DFT (PBEsol) predicts that BiTiO$_3$ (space group R3m, No. 160) has a ρ$_{calc}$ of 8.156 g/cc, a mean nearest-neighbor separation of 2.035 Å, a unit cell dimension a of 5.584 Å, a length of lattice vector c of 6.895 Å and an average distance from the Ti site to its 6 nearest neighbors of 1.985 Å.